Computed values

r2SCAN+rVV10 gives a C atom (in C3H7Cl2Si; bonded to 3 H and C) of reacted Si(nPr)Cl3 (split into C3H7Cl2Si (on Ti) and Cl (on Ti)) on clean TiN(100) surface (adsorbed at an areal density of 0.86/nm²) (remark: other products may be lower) a shortest bond length C-H of 1.09 Å, a longest bond length C-H of 1.10 Å, a bond length C-C of 1.53 Å and a height above the adsorbate-free surface's top heavy atom of 3.3 Å.
r2SCAN+rVV10 predicts that a C atom (in a molecule with no bond to the surface; bonded to 3 H and N; one of 4 alike) of intact adsorbed Hf(NEtMe)4 on amorphous SiO2 with 4.1 Si-CH3 per nm² (coverage 0.69 per nm²) (remark: one small patch, and a learned potential made the glass) has a shortest bond length C-H of 1.09 Å, a longest bond length C-H of 1.10 Å, a bond length C-N of 1.45 Å and a height above the adsorbate-free surface's top heavy atom of 4.6 Å.